Calculated properties

3C-silicon carbide in F$\bar{4}$3m, cubic, Li$_{i}$ (q = 0) center, 54-atom cell
functional: DFT-PBE
computed widest gap near the Fermi level: 1.331 eV
computed gap between filled and empty levels: 0.000 eV
measured: undoped SiC (3C, F-43m): band gap 2.2 eV (bulk)

vanadium disilicide, (0001) thin film, about 10 Å thick
functional: DFT (LDA)
magnetic moment: 0.11 μB/atom

Tl2O in R-3m, sheet, 2 layers
functional: SevenNet-l3i5+D3(BJ) (machine-learned potential)
cleavage energy: 0.41 J/m2

GeSiN2O in P21, (100) surface, 19.2 Å film
functional: DFT-PBEsol
surface energy: 1.74 J/m2

tetragonal CrNb$_4$N$_5$(110) slab in I4/mmm, tetragonal, 8.6 Å film
functional: DFT-PBEsol
remark: not the ground state; doubtful
magnetic moment: 0.26 μB/atom

trigonal AlBN$_2$(11$\bar{2}$0) slab in P3m1, trigonal, 10.0 Å film
functional: DFT-PBE
ionization potential: 5.02 eV

orthorhombic ReMoS$_2$Te$_2$ in Imm2, orthorhombic, Bi$_{Re}$ center, 1 in 4
functional: DFT-PBEsol
density of states within about 0.4 eV of the Fermi level: 0.437 states/eV per atom

NiPdIr₂Ge₄ in Pm
functional: DFT (LDA)
density of states within about 0.4 eV of the Fermi level: 0.289 states/eV per atom

Ta2NbGe4Si2, (001) film, about 13 Å thick (on the ordered crystal's own axes), with V for the outermost Ge
functional: DFT-r2SCAN
magnetic moment: 0.48 μB/atom

tetragonal MoTiN(110) slab in I4$_1$md, tetragonal, 4.4 Å film
functional: DFT-r2SCAN
remark: doubtful: it includes the strain energy of another functional's geometry
surface energy: 2.89 J/m2

BiSbSe$_3$, 2D sheet
functional: PW91
computed band gap: 0.72 eV

titania(B), (100) slab, 11.5 Å film
functional: DFT (LDA)
electron affinity: 5.00 eV
measured: TiO2 (rutile, P42/mnm): electron affinity 3.9 eV (approximate)